Calculated properties

[r2SCAN+rVV10] cubic CdS(110)/Sb₂Se₃(100) interface, fit 2: work of separation = 0.220 J/m², shortest distance across = 2.85 Å, interface dipole = 0.441 eV
[r2SCAN+rVV10] NbC(100)/Y₂BiO₂(103) interface: work of separation = 1.31 J/m², shortest distance across = 2.14 Å, contact potential = -0.0576 eV
[r2SCAN+rVV10] Pcca BiGaO3(100) on P4/ncc Sr3SiO5(110), fit 2: work of separation = 1.38 J/m², shortest distance across = 2.04 Å, interface dipole = 1.03 eV
[r2SCAN+rVV10] Sr₃SiO(010)/GaF₃(011̄2) interface, fit 2: work of separation = 2.47 J/m², shortest distance across = 1.87 Å, interface dipole = -4.48 eV
[r2SCAN+rVV10] cubic GaN(110)/RbCaF₃(110) interface: work of separation = 1.12 J/m², shortest distance across = 1.88 Å, interface dipole = 1.12 eV
[r2SCAN+rVV10] TaP(101)/Bi₂O₂S(110) interface (remark: this method failed a lab check: work of separation): work of separation = 1.21 J/m²
[r2SCAN+rVV10] hexagonal MoTe₂(0001)/Cu₂CdSiTe₄(001) interface: work of separation = 0.330 J/m², shortest distance across = 2.64 Å, interface dipole = -0.357 eV
[r2SCAN+rVV10] Ti(0001)/MgO(100) interface, fit 2 (remark: this method failed a lab check: work of separation): work of separation = 1.35 J/m²
[r2SCAN+rVV10] In(001)/Ca₂ZnN₂(001) interface (remark: this method failed a lab check: work of separation): work of separation = 0.826 J/m²
[r2SCAN+rVV10] MoO₃(100) (molybdite type)–Rh(001) interface (remark: this method failed a lab check: a work of adhesion's change between two substrates): work of separation = 1.20 J/m², work of adhesion (at most twice the metal's surface energy) = 1.20 J/m², contact angle = 128 degrees
[r2SCAN+rVV10] TiRu(100)/K₂PtCl₆(100) interface (remark: this method failed a lab check: work of separation): work of separation = 1.27 J/m²
[r2SCAN+rVV10] I4/mcm SrS2(100) on Pmc21 AlGaN2(110) [wurtzite (10-10)]: work of separation = 1.02 J/m², shortest distance across = 1.76 Å, interface dipole = -0.245 eV